DFT results

r2SCAN+rVV10 run on As2TeSe2(001) surface (space group C2/m), As-terminated, with Se and Te beneath finished: displacement of surface arsenic atoms away from the middle of the slab = -0.09 Å
r2SCAN run on cubic Laves phase GdRh2(311) surface, terminated by a half layer of Rh, with Gd beneath finished: displacement of surface rhodium atoms away from the middle of the slab = -0.29 Å
r2SCAN run on Ca7Ni4Sn13(110) surface (space group P4/m), terminated by a half layer of Ca3Sn, with Sn beneath finished: displacement of surface tin atoms away from the middle of the slab = -0.29 Å
r2SCAN+U run on Mn3CrO6(01-12) surface (space group R-3), O-terminated, with O and Mn beneath finished: displacement of surface oxygen atoms away from the middle of the slab = -0.12 Å
r2SCAN run on Mg2AuAl(10-10) surface (space group P63/mmc), terminated by a half layer of Al, with Mg2Au beneath finished: displacement of surface aluminum atoms away from the middle of the slab = -0.17 Å
r2SCAN run on YScO2S (space group P4mm), (100) surface, ending in half a plane of ScOS over YO finished: displacement of surface scandium atoms away from the middle of the slab = -0.10 Å, displacement of surface oxygen atoms away from the middle of the slab = -0.04 Å, displacement of surface sulfur atoms away from the middle of the slab = -0.33 Å
r2SCAN run on La2ScCrS6 (space group P21/c), (001) surface, ending in half a plane of La2S2 over 2 S, ScCr, 2 S and La2S2 finished: displacement of surface lanthanum atoms away from the middle of the slab = -0.43 Å, displacement of surface sulfur atoms away from the middle of the slab = 0.09 Å
r2SCAN run on Zr6AuBi (space group Pm-3), (110) surface, ending in half a plane of AuBi over 2 Zr finished: displacement of surface gold atoms away from the middle of the slab = -0.45 Å, displacement of surface bismuth atoms away from the middle of the slab = 0.03 Å
r2SCAN run on Mg7Sn(114) surface (space group I4/mmm), Mg7Sn-terminated, with Mg7Sn beneath finished: displacement of surface magnesium atoms away from the middle of the slab = 0.04 Å, displacement of surface tin atoms away from the middle of the slab = -0.04 Å
r2SCAN run on MnSnSb(111) surface (space group Fmmm), Sb-terminated, with Mn beneath finished: displacement of surface antimony atoms away from the middle of the slab = 0.29 Å
r2SCAN+rVV10 run on Y2C electride(0001) surface (space group R-3m), Y-terminated, with C beneath finished: displacement of surface yttrium atoms away from the middle of the slab = -0.09 Å
r2SCAN run on GaAl(BO3)2(10-14) surface (space group R-3), terminated by 2 O, with GaAlB2O2 beneath finished: displacement of surface oxygen atoms away from the middle of the slab = -0.01 Å
r2SCAN+rVV10 run on C3H4KN7O(001) surface (space group P21), H-terminated, with HNO beneath finished: displacement of surface hydrogen atoms away from the middle of the slab = -0.02 Å
r2SCAN run on Ba2Zr6O13(100) surface (space group C2/m), terminated by a half layer of O, with Ba beneath finished: displacement of surface oxygen atoms away from the middle of the slab = -0.14 Å
r2SCAN run on BiAlF6(11-20) surface (space group R-3), F-terminated, with 2 F beneath finished: displacement of surface fluorine atoms away from the middle of the slab = -0.73 Å
r2SCAN run on tetragonal Nb5Ge3(100) surface, Nb-terminated, with Ge beneath finished: displacement of surface niobium atoms away from the middle of the slab = -0.29 Å